trigonal Ge1 Te2 (space group P-3m1) was studied in r²SCAN+rVV10, where its density ρ equals 6.69 g cm⁻³, its decomposition energy (negative if stable) equals 98 meV per atom, its cohesive energy equals 2.97 eV per atom and its total density of states (TDOS) at E_F equals 0.50 per eV per atom. Within r²SCAN, orthorhombic Ge1 N2 Ti4 (space group Cmcm) is found to have a shear modulus G of 114 GPa and a Young's modulus of 288 GPa. Within r²SCAN+rVV10, the (111) surface of HgIn4Te3 (space group P2/c) is found to have a γ_surf of 0.41 J m-2. Within B3LYP, Ba7MgW8O32 (space group P1) (no spin) is found to have a calculated energy gap of 6.34 eV. Within r²SCAN, olivine-type Mg2SiS4 (space group Pnma) is found to have a K_0 of 60 GPa. tetragonal Cd2 Ge1 P4 Si1 (space group I-4) was studied in r²SCAN+rVV10, where its heat of formation equals -0.22 eV per atom. tetragonal Ba11 La1 O16 Sr4 (space group I4/mmm) was studied in r²SCAN0, where its mean atomic volume equals 19.8 A^3/atom. cubic Ge8 N1 Ni24 (space group Pm-3m) (without spin polarization) was studied in r²SCAN, where its heat of formation equals -0.19 eV per atom.